Calculated properties

NiTiO3 (nickel titanium oxide) (R32), biaxially strained by -3% in the (0001) plane by PBEsol+DMFT (remark: not the ground state) -> largest lasting moment of a d shell in the paramagnet 1.830 μB, largest instantaneous moment of a d shell 1.883 μB